{"formula": "B2 YAu", "xc": "DFT (PBE)", "density of states N(E) averaged over approximately E_F ± 0.2 eV [states/eV per atom]": 0.609, "mean Fermi speed [10⁵ m/s]": 6.013, "Drude plasma energy ħω_p averaged over directions [eV]": 5.313, "direction-averaged ρλ [10⁻¹⁶ Ω m²]": 12.27}
{"formula": "half-Heusler TiNiGe", "sg": "F-43m", "xc": "DFT (PBE)", "harmonic mean of the directional hole effective masses [m_0]": 0.876}
{"formula": "zinc-blende GaAs", "sg": "F-43m", "xc": "HSEsol", "calculated E_g^dir [eV]": 1.190, "experimental value": "band gap = 1.43 eV (sphalerite, at Γ)"}
{"formula": "SrAl2Ga2", "sg": "P-3m1", "xc": "DFT (r2SCAN)", "density of states N(E) averaged over approximately E_F ± 0.2 eV [states/eV per atom]": 0.456, "Drude plasma energy ħω_p averaged over directions [eV]": 4.757, "ω_p (basal plane) [eV]": 5.133, "ω_p ∥ c [eV]": 3.898, "direction-averaged ρλ [10⁻¹⁶ Ω m²]": 15.28, "basal-plane ρλ [10⁻¹⁶ Ω m²]": 13.26}
{"formula": "cubic Laves phase CaNi2", "xc": "DFT (r2SCAN)", "density of states N(E) averaged over approximately E_F ± 0.2 eV [states/eV per atom]": 0.884}
{"formula": "rock-salt MgS", "case": "+2% uniaxial strain along [001]", "xc": "PBEsol on HSE06 bands + SOC", "isotropically averaged electron mobility μ_e at 300 K [cm2/V·s]": 128.0, "μ_e along the stress axis at 300 K [cm2/V·s]": 134.3, "average electron mobility perpendicular to the stress at 300 K [cm2/V·s]": 124.8}
{"formula": "β-CoAl", "xc": "DFT (PBEsol)", "mass per unit volume [g/cm^3]": 6.344, "mean distance to the closest neighbouring atom [angstrom]": 2.444, "unit-cell parameter a [angstrom]": 2.823, "mean Co-site bond distance (CN = 8) [angstrom]": 2.444, "experimental value": "density = 6.04 g/cm³, a = 2.864 Å (β, CsCl type)"}
{"formula": "ZrNbCN", "sg": "P3m1", "xc": "PET-MAD-S 1.6 (machine-learned potential)", "stiffness matrix element C44 [GPa]": 139.6, "VRH Poisson's ratio": 0.243, "v_L (polycrystal) [km s⁻¹]": 8.024, "transverse elastic wave velocity in the polycrystal [km s⁻¹]": 4.675, "Debye temperature from elastic constants [K]": 680.2}